Simulation summary

crystal  symmetry  functional  remark  result
trigonal Cl6 Cs1 In1 Mn1  P312  r²SCAN+U+rVV10  -  average on-site plus induced spin moment μ_s per Mn 5 μ_B
monoclinic Bi1 Cu2 O6 Ru1  C2/c  hybrid DFT (HSE06)  -  calculated min. direct gap 2.18 eV
triclinic C24H24FeN6O2Se2  P-1  hybrid DFT (HSE06)  -  calculated E_gap 2.36 eV
La6CoRuIn2  Fm-3m  DFT (r2SCAN)  -  interband contribution to ε_2 at 3 eV 11; interband contribution to ε_2 at 5 eV 7.5
HfRu5Ga4  P4/mmm  DFT (r2SCAN)  -  formation energy from the elements -0.43 eV/atom
monoclinic Bi1 Cl6 Cu1 Rb1  C2  r²SCAN+rVV10 shifted to the HSE06 gap  -  calculated onset–gap separation (E_onset − E_gap) 0.09 eV; energy at which direct absorption first reaches 10 per micrometre 4.54 eV; coefficient of direct absorption for 589 nm light 0.00 per μm; ideal PCE at 0.5 μm absorber thickness (direct transitions only) 5.9 %
rhombohedral I6 Pb1 Sn2  R-3m  r²SCAN shifted to the HSE06 gap with spin–orbit coupling  -  RI at 589 nm (polarization ⊥ c) 3.06; index of refraction along c at a wavelength of 589 nm 2.88
tetragonal Ba4 In1 Zn1  P4/mmm  r²SCAN+rVV10  -  reflectivity at 450 nm 42 %; reflectivity at 550 nm 53 %; reflectivity at 633 nm 56 %; reflectivity at 650 nm 56 %
Cs3MnI5  I4/mcm  r²SCAN+U+rVV10  -  formation energy from the elements -1.50 eV/atom
trigonal Cs1 F6 Hg1 Rh1  P312  DFT (r2SCAN)  -  effective mass of electrons in the (001) plane 1.1 m_0; electron mass parallel to the c-axis 1.4 m_0
monoclinic Mo4 Sc1 W1  C2/m  DFT (r2SCAN)  metallic, and in good metals electrons carry most of the heat  Pugh's ratio B/G 2.19; P-wave velocity V_P 5.78 km s⁻¹; shear wave velocity 3.08 km s⁻¹; mean sound velocity v_m 3.44 km s⁻¹; T_D 405 K; minimum lattice thermal conductivity 1.0 W m-1 K-1
rhombohedral Fe8 Sc3 Zn1  R3m  DFT (r2SCAN)  -  bulk modulus B 120 GPa
CsK2Pb2Br7  Imm2  r²SCAN+rVV10  -  formation energy from the elements -1.49 eV/atom
monoclinic Na1 Rb2 Se4 U1  P2/m  r²SCAN+rVV10  -  minimum U–Se interatomic distance 2.67 angstrom; minimum Na–Se interatomic distance 2.98 angstrom; minimum Rb–Se interatomic distance 3.32 angstrom
monoclinic ordered K1.5Na0.5PaSe3  C2/m  r²SCAN+rVV10  -  energy above hull (E_hull) 34 meV/atom; cohesion energy 4.43 eV/atom; mass per unit volume 4.97 g/cm3; E_form (SOC) -1.606 eV/atom
Sr3Bi2F  Pnma  r²SCAN+rVV10  -  fluorine electric field gradient (V_zz) -0.23 ×10²¹ V/m²; (V_xx − V_yy)/V_zz at the F site 0.73
tetragonal Ce1 Ge2 Pd2  I4/mmm  DFT (r2SCAN)  -  per-atom electron population of the occupied Ce(5d) states 2.1; centroid of the occupied Ce 5d PDOS (E_F = 0) -2.42 eV; per-atom electron population of the occupied Ce(4f) states 1.1; centroid of the occupied Ce 4f PDOS (E_F = 0) -0.41 eV; per-atom electron population of the occupied Pd(4d) states 9.3; centroid of the occupied Pd 4d PDOS (E_F = 0) -3.40 eV
MoPdAu  I4mm  DFT (r2SCAN)  -  hyperbolic bandwidth 0.00 eV; average interband contribution to Im(ε) in the 800–2500 nm range 56
BaAlBi2  Cmcm  r²SCAN+rVV10  -  absorption cross section per unit volume of a small sphere in water from 400 to 700 nm 13 μm²/μm³; absorption cross section per unit volume of a small sphere in water from 700 to 1350 nm 6.3 μm²/μm³
triclinic C16H14N2O3S2  P-1  r²SCAN+rVV10  -  average volume per atom 10.1 A^3/atom
monoclinic F11 Fe1 Na1 Zr2  C2/m  r²SCAN+U  -  per-atom electron population of the occupied Fe(3d) states 6.1; normalized first moment of the occupied Fe 3d projected density of states about the VBM -3.25 eV; per-atom electron population of the occupied Zr(4d) states 1.5; normalized first moment of the occupied Zr 4d projected density of states about the VBM -6.44 eV; per-atom electron population of the occupied F(2p) states 5.6; normalized first moment of the occupied F 2p projected density of states about the VBM -5.30 eV
trigonal F6 Li1 Rb1 Se1  P312  DFT (r2SCAN)  -  splitting of the top two valence bands 2.23 eV
monoclinic ordered Na0.5Li0.5TlI2  P2/m  r²SCAN+rVV10 shifted to the HSE06 gap  -  energy at which direct absorption first reaches 1 per micrometre 3.76 eV; calculated onset–gap separation (E_onset − E_gap) 0.97 eV; energy at which direct absorption first reaches 10 per micrometre 4.05 eV; coefficient of direct absorption for 589 nm light 0.00 per μm; ideal PCE at 0.5 μm absorber thickness (direct transitions only) 0.7 %
triclinic Ni1 O2 Te1  P1  hybrid DFT (HSE06)  -  calculated E_gap 2.47 eV
rhombohedral ordered Ga0.5Al0.5Sb  R3m  r²SCAN+rVV10  -  Pugh's ratio B/G 1.70; P-wave velocity V_P 4.54 km s⁻¹; shear wave velocity 2.61 km s⁻¹; mean sound velocity v_m 2.90 km s⁻¹; T_D 281 K; minimum lattice thermal conductivity 0.58 W m-1 K-1
monoclinic Mg1 S3 Si1  P2_1/m  r²SCAN+rVV10  -  C46 1.0 GPa
monoclinic Ag1 C2 Lu1 O6  C2/c  DFT (r2SCAN)  -  silver electric field gradient (V_zz) -14.6 ×10²¹ V/m²; (V_xx − V_yy)/V_zz at the Ag site 0.50; lutetium electric field gradient (V_zz) 8.43 ×10²¹ V/m²; (V_xx − V_yy)/V_zz at the Lu site 0.10; magnitude of C_Q(Lu) 712 MHz; max. NQR freq. (Lu) 152 MHz
orthorhombic Mn1 Pd14 Rh1  Amm2  DFT (r2SCAN)  -  average volume per atom 14.9 A^3/atom
orthorhombic Al9 Cu4 Sc11  Cmmm  DFT (r2SCAN)  -  real part of the dielectric function at 633 nm -0.13; imaginary part of the dielectric function at 633 nm 22
orthorhombic Cs1 Fe1 Sc1 Se3  Cmcm  r²SCAN+rVV10  -  Fe 3d projected DOS at the Fermi level (states/eV per Fe atom) 0.28; Sc 3d projected DOS at the Fermi level (states/eV per Sc atom) 0.088; Se 4p projected DOS at the Fermi level (states/eV per Se atom) 0.018
orthorhombic Ga1 La3 Si3  Imm2  DFT (r2SCAN)  -  C11 141 GPa; C12 55.0 GPa; C13 33.2 GPa; C22 114 GPa; C23 44.4 GPa; C33 153 GPa
NaNbOBr4  C2  r²SCAN+rVV10  -  electron mass parallel to the c-axis 0.54 m_0; electron effective mass along b 8.3 m_0